According to B2GP-PLYP-D3(BJ)//ωB97X-D3(BJ), the gas-phase dissociative ionization e⁻ + SiCl(OMe) → Si(OMe)⁺ + Cl + 2 e⁻ (remark: not checked against measurements) has a thermodynamic threshold (T = 0 K) of 10.74 eV.

At the rev-vdW-DF2//r²SCAN+rVV10 level, the reaction O-H* + Ru(tmm)(CO)3 → O-Ru(CO)3(tmm·H)* (Ru(tmm)(CO)3 = tricarbonyl(trimethylenemethane)ruthenium) at a full inhibitor layer of (dimethylamino)trimethylsilane (bound by SiMe3(NMe2) + H* → SiC3H9* + C2H7N; 2.5 per nm²), less one molecule per cell, on amorphous Si₂N₂O surface model with NH₂, OH and NH groups at respective areal densities of 1.7, 3.4 and 3.4 nm⁻² (1.18 nm² supercell) (remark: not checked against measurements; its edge-sharing tetrahedra may be unusually reactive; one patch of a glass that a learned potential made; the slab has a lower form) shows a saddle-point energy relative to the isolated reactants of 1.76 eV, an activation barrier from the adsorbed state of 2.26 eV, a TS energy on the inhibited surface relative to that on the uninhibited surface, each at its best site of 1.36 eV and a reaction energy with the products still adsorbed, referenced to the separated reactants of 0.78 eV.

At the DFT-LDA level, polar orthorhombic (Pca21) Hf₀.₅Zr₀.₅O₂ with Gd on 6.25% of the cation sites and compensating vacancies on 1.56% of the O sites (biaxially strained (0%) (001) film, single Hf₁₅Zr₁₅Gd₂O₆₃ SQS, coherent polarization reversal, O-crossing path through Pbcm (cation planes traversed)) (remark: not checked against measurements) shows an energy barrier to polarisation reversal, ΔEb of 145.3 meV per formula unit, a reaction energy of polarization switching, E_final − E_initial, without dopant rearrangement of 3.3 meV per formula unit and a spontaneous polarization Ps (half the switched charge along c) of 66.3 μC/cm2.

At the scalar-relativistic Hartree-Fock level, an isolated system of one neutral fluorine atom and one neutral lead atom (lowest state found, classical two-body scattering using the repulsive portion of V(R), COM collision energy) (remark: not checked against measurements) shows a σMT(E = 100 eV) of 3.56 Å², a σMT(E = 300 eV) of 2.15 Å², a σMT(E = 1000 eV) of 1.10 Å² and a σMT(E = 3000 eV) of 0.536 Å².

At the r2SCAN meta-GGA level, a Zn atom (bonded to 4 O; 2.92 Å from the defect) at interstitial H (charge -1; as a hydroxyl; nearest metals Ga at 2.4 Å, Zn at 2.5 Å, Zn at 2.9 Å, Zn at 2.9 Å and Ga at 3.1 Å) in non-crystalline InGaZnO₄ formed by cooling at 3 kelvin per picosecond (remark: such values missed their lab check; a learned potential made the glass; metals trap two of the electrons, and in HSE06 such forms are almost never as stable as charge +1) shows a ⁶⁷Zn quadrupole coupling constant (C_Q) of -10.5 MHz and an electric-field-gradient (EFG) asymmetry η of 0.37.

At the TASK level, near-interfacial V_O in an amorphous ZrO₂/SiO₂ bilayer, both layers amorphous (2.7 Å deep in the a-ZrO₂ layer measured from interface 1, bonded to 3 Zr) (remark: one site in one model; includes a wider rearrangement of the stack; not converged with the cell's size; a lower structure may be missing; the same calculation in HSE06 missed its lab check) shows a Hubbard U of the defect level, U_eff, with q = +1 as the middle charge state of 0.25 eV.

At the r²SCAN+rVV10 level, a surface Ni atom (bonded to 6 Al and 4 Ni, and to C of the adsorbate; 0.1 Å below the adsorbate-free surface's top heavy atom; one of 2 alike) beside reacted InMe3 (split into C2H6In (on Al and Ni) and CH3 (on Al and Ni)) on bare NiAl(110) (coverage 1.08 per nm²) (remark: other products may be lower) shows a Ni-Al bond length (min) of 2.42 Å, a maximum Ni–Al bond length of 2.54 Å, a shortest Ni–Ni bond length of 2.70 Å, a maximum Ni–Ni bond length of 2.95 Å and a Ni–C bond length to the adsorbate of 2.24 Å.

According to r²SCAN+rVV10, EtCOOH adsorbed on amorphous HfO2 with 6.7 OH per nm² (molecularly adsorbed at 0.84 per nm²) (remark: one small patch, and a learned potential made the glass) has a substrate deformation energy E_def,sub of 0.30 eV, an adsorbate preparation energy of 0.16 eV, a ΔE_int of the deformed adsorbate and slab of -1.96 eV and an adsorption energy contribution from nonlocal vdW correlation of -0.47 eV.